- orthorhombic HfCoGe(0 0 1) slab in Pnma, slab thickness = 10.7 Å: DFT (LDA) density of states within about 0.2 eV of the Fermi level 0.920 states/eV per atom
- monoclinic RuZnO4(0 0 1) slab in P2/c, slab thickness = 5.0 Å: optPBE-vdW density of states within about 0.2 eV of the Fermi level 0.688 states/eV per atom
- monoclinic Co3PtPd2(1 0 0) slab in C2/m, slab thickness = 10.9 Å: DFT (PBEsol) density of states within about 0.2 eV of the Fermi level 1.150 states/eV per atom, spin polarisation near the Fermi level -69.88 %, largest spin moment on one atom 1.995 μB
- SrRuIrGa2 in I-4m2, (100) surface, 10.6 Å film: r2SCAN+SOC density of states within about 0.2 eV of the Fermi level 0.655 states/eV per atom
- rhombohedral InSnSb in R3m: hybrid DFT (HSE06) density of states within about 0.2 eV of the Fermi level 0.379 states/eV per atom
- rhombohedral Pt2AgB(11-20) slab in R3m, slab thickness = 4.5 Å: DFT (PBEsol) (remark: doubtful) density of states within about 0.2 eV of the Fermi level 0.387 states/eV per atom
- Nb4W3 in R-3m, (0001) surface, 19.4 Å film: HISS+SOC (remark: doubtful) density of states within about 0.2 eV of the Fermi level 0.628 states/eV per atom
- Ti6CSb2 in Fm-3m, (101) surface, 19.1 Å film: DFT (PBEsol) density of states within about 0.2 eV of the Fermi level 1.058 states/eV per atom
- tetragonal Ca3Mg2Al(1 1 0) slab in P4/mmm, slab thickness = 8.1 Å: mTASK density of states within about 0.2 eV of the Fermi level 0.589 states/eV per atom
- monoclinic CaMgAuAl(1 1 0) slab in C2/m, slab thickness = 8.1 Å: hybrid DFT (HSE06) density of states within about 0.2 eV of the Fermi level 0.440 states/eV per atom
- tetragonal Hf2Au3Cu(1 1 0) slab in P4mm, slab thickness = 7.4 Å: HISS density of states within about 0.2 eV of the Fermi level 0.360 states/eV per atom
- monoclinic V3WCr in C2/m: N12 density of states within about 0.2 eV of the Fermi level 1.087 states/eV per atom
- MgNi2Si2, slab cut parallel to the (100) plane, ~11 Å thick, indexed on the ordered crystal's axes: DFT (r2SCAN) density of states within about 0.2 eV of the Fermi level 0.430 states/eV per atom
- hexagonal CeSn(10-10) slab in P63/mmc, slab thickness = 15.1 Å: BEEF-vdW density of states within about 0.2 eV of the Fermi level 3.689 states/eV per atom
- Fe3Ir, slab cut parallel to the (100) plane, thickness ≈ 8 Å, indexed as {0001} in the underlying hexagonal cell, Mn substituted for the outermost Fe: hybrid DFT (HSE06) density of states within about 0.2 eV of the Fermi level 0.415 states/eV per atom, spin polarisation near the Fermi level -33.46 %, largest spin moment on one atom 3.991 μB
- orthorhombic Hf2Zr2CN in Cmmm: GAM density of states within about 0.2 eV of the Fermi level 0.479 states/eV per atom